1. gaseous Be(OH)⁺, singlet, cation of: hydroxoberyllium: ωB97X-D3(BJ) distance between the beryllium and oxygen atoms 1.328 Å
2. pristine cobalt (0001) substrate, surface Co atom (bonded to 9 Co, and to Si of the adsorbate; 0.1 Å below the adsorbate-free surface's top heavy atom) beside reacted Si2Cl6 (split into Cl3Si2 (on Co) and 3 × Cl (on Co)), coverage = 1.19/nm2: r2SCAN ΔSCF on r2SCAN+rVV10 geometries (remark: its lab check passed, but had no case like this; other products may be lower; about the mean of a spin-split line) ΔEB(Co 2p3/2) relative to the substrate line 0.00 eV, initial-state component of the Co 2p3/2 binding energy shift with respect to the substrate line -0.11 eV, final-state component of the Co 2p3/2 CLS (referenced to the substrate line) 0.11 eV
3. reaction of [TeO(HO2)(OH)4]⁻ with H2O2 in water to give [TeO(HO2)2(OH)3]⁻ and H2O, ligand, in any protonation state: peroxide: DLPNO-CCSD(T)/CBS//B3LYP-D4 plus ωB97M-V/SMD solvation with no outer waters (remark: not checked against measurements, and ωB97M-V/SMD's mean absolute error on binding constants is 8.1 log units) decimal logarithm of the equilibrium constant K at 25 °C 0.1
4. gaseous HfI⁺, singlet, cation of: hafnium monoiodide: PBE0-D3(BJ)//ωB97X-D3(BJ) Eel(S = 1) − Eel(S = 0) 0.11 eV
5. an isolated pair of neutral Ne and Ga atoms, lowest electronic state found, spin-unrestricted: scalar-relativistic r2SCAN net number of unpaired spins at a separation of 1 Å 1, net number of unpaired spins at a separation of 1.1 Å 1, net number of unpaired spins at a separation of 1.2 Å 1, net number of unpaired spins at a separation of 1.3 Å 1, net number of unpaired spins at a separation of 1.4 Å 1, net number of unpaired spins at a separation of 1.5 Å 1
6. the gas-phase dissociation SeMe(SMe)⁻ → SeMe⁻ + SMe: ωB97M-V//ωB97X-D3(BJ) (remark: not checked against measurements) energy of dissociation at 0 K 1.04 eV
7. F occupying the oxygen site in amorphous 2:1:1 In-Ga-Zn oxide, O site, d(O–Ga) = 1.83, 1.88 Å and d(O–In) = 2.12 Å in the pristine structure, EF = E_CBM, chemical potentials from ½F2 and ½O2: HSE06 (remark: a learned potential made the glass; not checked against measurements; one site in one model) defect formation energy E^f[X^q] for q = +1 -0.41 eV, defect formation energy E^f[X^q] for q = -1 1.34 eV
8. InGaZnO4 with an amorphous structure, Zn atom (bonded to 5 O; 3.90 Å from the defect) at an O vacancy (charge 0; the missing O was bonded to 1 In, 1 Ga and 1 Zn; nearest metals Zn at 1.6 Å, Ga at 1.9 Å, In at 1.9 Å, Ga at 2.6 Å and Ga at 3.0 Å): LAK on r2SCAN geometries (remark: such values missed their lab check; a learned potential made the glass) zinc-67 quadrupolar coupling C_Q -33.1 MHz
9. the 180° domain wall on (11-20) in wurtzite Al0.750Sc0.125B0.125N, the armchair inversion boundary, one random arrangement of 240 sites: LDA on r2SCAN+rVV10 geometries (remark: not checked against measurements) domain wall energy density 217 mJ/m², mean barrier for sideways motion of the flat domain wall by one step 165 mJ/m²
10. the reaction 13/3 AlH3(N(CH3)3)(g) + TiBr4(g) → Al3Ti(s) + 4/3 AlBr3(g) + 13/3 N(CH3)3(g) + 13/2 H2(g): CCSD(T) with measured sublimation enthalpies and rev-vdW-DF2's formation energy of the solid ΔH_298K for the reaction -0.92 eV
11. pristine C54 TiSi2(001), F atom (bonded to N; one of 3 alike) of intact adsorbed NF3, coverage = 0.64/nm2: r2SCAN on r2SCAN+rVV10 geometries (remark: the thin slab distorts; the surface is metastable, as it has a lower form; at best metastable, as a reacted form is lower) ground-state Bader charge of F -0.30 e, Bader charge on core-ionised F, counting the hole's positive charge 0.11 e, change in adsorbate Bader electron population from the ground state to the core-hole state (overestimates electron transfer) 0.91, initial-state ΔBE(F 1s) range across like atoms (max − min) 0.19 eV
12. Ta(NtBu)(NEt2)3 adsorbed on bare cubic TaN(100), distorted, intact molecule, surface coverage 0.43 nm^-2: vdW-DF2 (remark: the thin slab distorts; the surface is metastable, as it has a lower form) minimum Ta-N distance between adsorbate Ta and surface N 1.94 Å